{"formula": "Sc3ZnIn", "sg": "Cmcm", "xc": "r2SCAN", "electrons outside the atoms per formula unit": 0.23}
{"formula": "La3Ir4Zn7", "sg": "C2/m", "xc": "r2SCAN", "plasma frequency [eV]": 3.18, "rms Fermi velocity [×10⁵ m/s]": 4.03, "resistivity times mean free path [×10⁻¹⁶ Ω m²]": 21.4, "lowest plasma frequency [eV]": 2.32, "highest plasma frequency [eV]": 3.57, "resistivity times mean free path along best axis [×10⁻¹⁶ Ω m²]": 17.1}
{"formula": "PdPtCu3", "sg": "C2/m", "xc": "r2SCAN", "resistivity times mean free path along worst axis [×10⁻¹⁶ Ω m²]": 11.9}
{"formula": "CsAuUS3", "sg": "Cmcm", "xc": "r2SCAN+rVV10", "field gradient Vzz (Cs) [×10²¹ V/m²]": 8.14, "field gradient's asymmetry (Cs)": 0.45, "quadrupole coupling size (Cs) [MHz]": 0.675, "highest NQR line (Cs) [MHz]": 0.142}